Calculated properties

hexagonal Y<sub>5</sub>Pb<sub>3</sub> (P6<sub>3</sub>/mcm, no. 193) by r²SCAN (remark: the magnetic order is undecided) => magnetic moment per atom 0.05 Bohr magnetons per atom
trigonal Bi<sub>2</sub>ScO<sub>6</sub> (P321, no. 150) by r²SCAN => magnetic moment per atom 0.00 Bohr magnetons per atom
orthorhombic KGdThTe<sub>6</sub> (Imm2, no. 44) by r²SCAN => magnetic moment per atom 0.00 Bohr magnetons per atom
tetragonal V<sub>6</sub>Ga<sub>2</sub>N (I4/mmm, no. 139) by r²SCAN => magnetic moment per atom 0.00 Bohr magnetons per atom
Ba4O3 (R-3m) by r²SCAN => magnetic moment per atom 0.00 Bohr magnetons per atom
BaIrGa6 (P4/mmm) by r²SCAN => magnetic moment per atom 0.00 Bohr magnetons per atom
monoclinic LiPuAs<sub>2</sub> (P2<sub>1</sub>/m, no. 11) by r²SCAN (remark: the magnetic order is undecided) => magnetic moment per atom 0.00 Bohr magnetons per atom
orthorhombic Zn<sub>2</sub>GaO<sub>2</sub>N (Cmc2<sub>1</sub>, no. 36) by r2SCAN+rVV10 => magnetic moment per atom 0.00 Bohr magnetons per atom
tetragonal SrMgGe (P4/nmm, no. 129) by r²SCAN => magnetic moment per atom 0.00 Bohr magnetons per atom
monoclinic Cu<sub>2</sub>MoO<sub>5</sub> (C2/m, no. 12) by r²SCAN => magnetic moment per atom 0.00 Bohr magnetons per atom
orthorhombic TaAlB (Cmcm, no. 63) by r²SCAN => magnetic moment per atom 0.00 Bohr magnetons per atom
Ba2Ir3O9 (I23) by r²SCAN => magnetic moment per atom 0.00 Bohr magnetons per atom